Crystal & System & Functional & Remark & Isotropic ²⁷Al HFCC [MHz] & ²⁷Al anisotropic hyperfine constant b (A∥ = a + 2b) [MHz] \\
\hline
aluminum nitride & vacancy–B defect pair (V$_\text{N}$–B$_\text{Al}$), charge 0, spin 1/2, about Cs symmetry, nucleus: Al with 4 N at 1.88 to 1.91 Å, 2.87 Å from the atom with the most spin, mean of 2 alike, the lower in isotropic coupling's size of 2 such & DD-PBE0 on HSE06 geometries & the isotropic part lacks core polarization & 13.3 & 1.69 \\